Calculated properties

Within r2SCAN, amorphous In62Mg29Ga9 oxide (remark: a learned potential made the glass) is found to have a low-frequency dielectric constant of 13.3.
44.3La$_2$O$_3$·47.3TiO$_2$·8.4Nb$_2$O$_5$ glass was studied in r2SCAN (remark: a learned potential made the glass), where its low-frequency dielectric constant equals 22.6.
Within r2SCAN, 26.7Al$_2$O$_3$·23.3P$_2$O$_5$·22.4B$_2$O$_3$·27.6SiO$_2$ glass (remark: a learned potential made the glass) is found to have a low-frequency dielectric constant of 4.28.
Ge$_{17}$Te$_9$Se$_{74}$ glass was studied in r2SCAN (remark: a learned potential made the glass), where its low-frequency dielectric constant equals 9.85.
Within r2SCAN, 57TiO$_2$·26.6Al$_2$O$_3$·16.5HfO$_2$ glass (remark: a learned potential made the glass) is found to have a low-frequency dielectric constant of 17.0.
47ZrO$_2$·31HfO$_2$·16SiO$_2$·6TiO$_2$ glass was studied in r2SCAN (remark: a learned potential made the glass), where its low-frequency dielectric constant equals 16.6.
Within r2SCAN, 37.9Ta$_2$O$_5$·62.1TeO$_2$ glass (remark: a learned potential made the glass) is found to have a low-frequency dielectric constant of 19.5.
Within r2SCAN, Si$_{0.76}$La$_{0.24}$O$_{1.414}$N$_{0.31}$ glass (remark: a learned potential made the glass) is found to have a low-frequency dielectric constant of 9.42.
Within r2SCAN, amorphous Ta52Ga26Ti22 oxide (remark: a learned potential made the glass) is found to have a low-frequency dielectric constant of 17.6.
Within r2SCAN, amorphous Zr69Sr18Ti13 oxide (remark: a learned potential made the glass) is found to have a low-frequency dielectric constant of 21.5.
Within r2SCAN, Ge$_{31}$Se$_{36}$S$_{33}$ glass (remark: a learned potential made the glass) is found to have a low-frequency dielectric constant of 6.84.
amorphous Si80Ge12P8 oxide was studied in r2SCAN (remark: a learned potential made the glass), where its low-frequency dielectric constant equals 4.05.
Within r2SCAN, Al$_{0.42}$Si$_{0.38}$Hf$_{0.2}$O$_{1.415}$N$_{0.25}$ glass (remark: a learned potential made the glass) is found to have a low-frequency dielectric constant of 8.91.
38.7Ga$_2$O$_3$·29.4In$_2$O$_3$·31.9ZnO glass was studied in r2SCAN (remark: a learned potential made the glass), where its low-frequency dielectric constant equals 14.0.
63.9SiO$_2$·31.4BaO·4.7B$_2$O$_3$ glass was studied in r2SCAN (remark: a learned potential made the glass), where its low-frequency dielectric constant equals 7.66.
Within r2SCAN, 21WO$_3$·79TeO$_2$ glass (remark: a learned potential made the glass) is found to have a low-frequency dielectric constant of 27.7.
52.3Al$_2$O$_3$·34.6La$_2$O$_3$·13.1ZrO$_2$ glass was studied in r2SCAN (remark: a learned potential made the glass), where its low-frequency dielectric constant equals 16.5.
Ge$_{22}$Sb$_6$Se$_{72}$ glass was studied in r2SCAN (remark: a learned potential made the glass), where its low-frequency dielectric constant equals 10.3.
Within r2SCAN, amorphous Ti39Y35Zr26 oxide (remark: a learned potential made the glass) is found to have a low-frequency dielectric constant of 23.5.
amorphous Si66Zn18Al16 oxide was studied in r2SCAN (remark: a learned potential made the glass), where its low-frequency dielectric constant equals 5.54.
60.3SnO$_2$·14.1Ga$_2$O$_3$·14.1In$_2$O$_3$·11.5WO$_3$ glass was studied in r2SCAN (remark: a learned potential made the glass), where its low-frequency dielectric constant equals 13.9.
74.2HfO$_2$·15.7Sc$_2$O$_3$·10.1Lu$_2$O$_3$ glass was studied in r2SCAN (remark: a learned potential made the glass), where its low-frequency dielectric constant equals 17.4.
amorphous Ge11As8Se81 was studied in r2SCAN (remark: a learned potential made the glass), where its low-frequency dielectric constant equals 8.66.
Within r2SCAN, As$_{27}$Se$_{65}$S$_8$ glass (remark: a learned potential made the glass) is found to have a low-frequency dielectric constant of 9.88.